Computed values

DFT-HSE06 predicts that H interstitial near the m-HfO2(001)/a-SiO2 interface (on the a-SiO2 side, 1.6 Å from interface 1, bonds: 1 O at charge +1, 1 Si at charge -1) (remark: one site in one model; a metastable level; includes a wider rearrangement of the stack; the H stays a proton, with its electrons on the stack's own atoms; this method missed its lab check) has a thermodynamic transition level ε(+1/0) referenced to the valence band maximum of monoclinic HfO2 of 5.48 eV, a depth of the +1/0 charge transition level (CTL) below the CB edge of monoclinic HfO2 of 0.20 eV, a (+1/0) charge transition level above the VBM of amorphous SiO2 of 6.03 eV, an energy from the +1/0 transition level up to the amorphous SiO2 CBM of 1.45 eV, a thermodynamic transition level ε(0/-1) referenced to the valence band maximum of monoclinic HfO2 of 3.17 eV and a depth of the 0/-1 charge transition level (CTL) below the CB edge of monoclinic HfO2 of 2.51 eV.